When the initial uptake of RuO4 with no inhibitor on uncovered TiN(100) vs. amorphous Si3N4 functionalized with NH2 at 4.3/nm² and NH at 4.3/nm² (p_precursor = 10 Pa) is calculated with transition-state theory on r2SCAN+rVV10 (no better than guessing on published processes) (remark: this method missed its lab check on sticking probabilities; first steps on ideal surfaces, not a film's selectivity; one patch of a glass that a learned potential made; the limits are for a further step that takes 1 s or no time; the slab has a lower form; this approach missed its lab check on selectivity; uptake on TiN(100) may be too high), the lower limit of log10 of the uptake rate on TiN(100) over that on Si3N4 (150 °C) is 7.5, the lower limit of log10 of the uptake rate on TiN(100) over that on Si3N4 (250 °C) is 6.9, the lower limit of log10 of the uptake rate on TiN(100) over that on Si3N4 (350 °C) is 6.4, the upper limit of log10 of the uptake rate on TiN(100) over that on Si3N4 (150 °C) is 10.4, the upper limit of log10 of the uptake rate on TiN(100) over that on Si3N4 (250 °C) is 9.2 and the upper limit of log10 of the uptake rate on TiN(100) over that on Si3N4 (350 °C) is 8.4.